low-density a-InGaZnO4 model with ρ = 5.53 g·cm⁻³, O atom (bonded to 1 In and 3 Zn; 3.70 Å from the defect) at an O vacancy holding one H (charge -1; as H on metal; the missing O was bonded to 2 In and 1 Ga; nearest metals In at 1.9 Å, Ga at 1.9 Å, In at 2.1 Å, Zn at 3.9 Å and Zn at 3.9 Å) / DFT (r2SCAN) (remark: not checked against measurements; a learned potential made the glass; metals trap two of the electrons, and in HSE06 such forms are almost never as stable as charge +1; without the cell's charged background, about 0.2 eV higher per unit of positive charge; with the core hole its sign may differ) / O 1s binding energy shift without final-state effects, relative to the O average in the defect-free film 0.05 eV / initial-state oxygen 1s core-electron binding energy minus that of the same atom without the defect -0.03 eV
amorphous InGaZnO_x (In/Ga/Zn molar ratio 4/2/3), O atom (bonded to 1 In, 1 Ga and 2 Zn; 2.95 Å from the defect) at an O vacancy holding one H (charge +1; as H on metal; the missing O was bonded to 2 In and 1 Ga; nearest metals Ga at 1.7 Å, In at 2.2 Å, In at 2.3 Å, Zn at 2.7 Å and Zn at 3.5 Å) / DFT (r2SCAN) (remark: not checked against measurements; a learned potential made the glass; without the cell's charged background, about 0.2 eV higher per unit of positive charge; with the core hole its sign may differ) / O 1s binding energy shift without final-state effects, relative to the O average in the defect-free film 0.38 eV / initial-state oxygen 1s core-electron binding energy minus that of the same atom without the defect 0.15 eV
amorphous In2O3, O atom (bonded to 4 In; 3.57 Å from the defect) at interstitial H (charge -1; as H on metal; nearest metals In at 1.9 Å, In at 2.0 Å, In at 2.9 Å, In at 3.0 Å and In at 3.2 Å) / DFT (r2SCAN) (remark: not checked against measurements; a learned potential made the glass; usually not the lowest form at this charge; without the cell's charged background, about 0.2 eV higher per unit of positive charge; with the core hole its sign may differ) / O 1s binding energy shift without final-state effects, relative to the O average in the defect-free film 0.15 eV / initial-state oxygen 1s core-electron binding energy minus that of the same atom without the defect -0.10 eV
amorphous In-Ga-Zn oxide (In:Ga:Zn = 1:1:2), O atom (bonded to 3 In and 1 Zn; 3.22 Å from the defect) at interstitial H (charge -1; as a hydroxyl; nearest metals Zn at 2.4 Å, Zn at 2.5 Å, In at 2.7 Å, Zn at 2.8 Å and Zn at 3.3 Å) / DFT (r2SCAN) (remark: not checked against measurements; a learned potential made the glass; metals trap two of the electrons, and in HSE06 such forms are almost never as stable as charge +1; includes a lasting rearrangement of the glass; without the cell's charged background, about 0.2 eV higher per unit of positive charge; with the core hole its sign may differ) / O 1s binding energy shift without final-state effects, relative to the O average in the defect-free film 0.36 eV / initial-state oxygen 1s core-electron binding energy minus that of the same atom without the defect 0.15 eV
amorphous InGaZnO_x (In/Ga/Zn molar ratio 4/1/1), O atom (bonded to 3 In and 1 Ga; 2.46 Å from the defect) at an O vacancy holding one H (charge -1; as H on metal; the missing O was bonded to 4 In; nearest metals Ga at 1.7 Å, In at 1.7 Å, In at 1.8 Å, In at 3.2 Å and Zn at 3.6 Å) / DFT (r2SCAN) (remark: not checked against measurements; a learned potential made the glass; it may ionize in a larger cell; metals trap two of the electrons, and in HSE06 such forms are almost never as stable as charge +1; without the cell's charged background, about 0.2 eV higher per unit of positive charge; with the core hole its sign may differ) / O 1s binding energy shift without final-state effects, relative to the O average in the defect-free film 0.07 eV / initial-state oxygen 1s core-electron binding energy minus that of the same atom without the defect -0.26 eV
amorphous InGaZnO_x (In/Ga/Zn molar ratio 1/2/1), O atom (bonded to 1 In, 1 Ga and 1 Zn; 3.64 Å from the defect) at an O vacancy holding one H (charge -1; as H on metal; the missing O was bonded to 1 In and 2 Ga; nearest metals In at 1.6 Å, Ga at 1.7 Å, Ga at 2.0 Å, Zn at 3.4 Å and In at 3.8 Å) / DFT (r2SCAN) (remark: not checked against measurements; a learned potential made the glass; metals trap two of the electrons, and in HSE06 such forms are almost never as stable as charge +1; without the cell's charged background, about 0.2 eV higher per unit of positive charge; with the core hole its sign may differ) / O 1s binding energy shift without final-state effects, relative to the O average in the defect-free film -0.66 eV / initial-state oxygen 1s core-electron binding energy minus that of the same atom without the defect -0.15 eV
amorphous In-Ga oxide (In:Ga = 3:1), O atom (bonded to 2 In and 1 Ga; 3.54 Å from the defect) at interstitial H (charge -1; as a hydroxyl; nearest metals In at 2.7 Å, In at 2.7 Å, In at 2.7 Å, Ga at 2.8 Å and In at 3.2 Å) / DFT (r2SCAN) (remark: not checked against measurements; a learned potential made the glass; metals trap two of the electrons, and in HSE06 such forms are almost never as stable as charge +1; includes a lasting rearrangement of the glass; without the cell's charged background, about 0.2 eV higher per unit of positive charge; with the core hole its sign may differ) / O 1s binding energy shift without final-state effects, relative to the O average in the defect-free film 0.14 eV / initial-state oxygen 1s core-electron binding energy minus that of the same atom without the defect 0.10 eV
amorphous InGaZnO_x (In/Ga/Zn molar ratio 2/1/2), O atom (bonded to 3 In and 1 Ga; to 1 In, 1 Ga and 1 Zn without the defect; 2.53 Å from the defect) at an O vacancy holding two H (charge 0; as two H on metals; the missing O was bonded to 2 In, 1 Ga and 1 Zn; nearest metals Zn at 1.9 Å, In at 2.2 Å, Ga at 2.3 Å, In at 2.6 Å and Zn at 3.1 Å) / DFT (r2SCAN) (remark: not checked against measurements; a learned potential made the glass; includes a lasting rearrangement of the glass; with the core hole its sign may differ) / O 1s binding energy shift without final-state effects, relative to the O average in the defect-free film -0.24 eV / initial-state oxygen 1s core-electron binding energy minus that of the same atom without the defect 0.10 eV